AsCaSe3 (space group P1), Sb_Se center (site 4 of 6), 1/18 substitution / GGA-PBEsol / substitution energy: 1.12 eV
Fe3Co (space group C2/m), Ni substituting for Fe (site 2 of 3), 1 in 24 / SevenNet-l3i5 (machine-learned potential) (remark: doubtful: it relaxed to a cell whose proportions differ from the given one's by over 8%) / substitution energy: 0.11 eV
Hf2SSe3 (space group P2/m), As substituting for S, 1 in 4 / r²SCAN+D3(BJ) / substitution energy: 2.84 eV
Ca4Cu3Al (space group Pmm2), Li substituting for Cu (site 1 of 3), 1 in 12 / HSE / substitution energy: 0.34 eV
L21 AlCo2Ta, Ga_Co center, 1/16 substitution / GGA-PBEsol / substitution energy: 1.42 eV
PdPt3S4 (space group P42/m), Cl substituting for S, 1 in 16 / LDA (remark: doubtful: it includes the strain energy of another functional's geometry) / substitution energy: 1.25 eV
CuSi2Zr (space group P4/nmm), Au_Cu center, 1/8 substitution / PET-OMat-S (machine-learned potential) / substitution energy: 0.33 eV
NiRh2Zn4 (space group I4/mmm), Au_Zn center, 1/16 substitution / GGA-PBEsol / substitution energy: 1.03 eV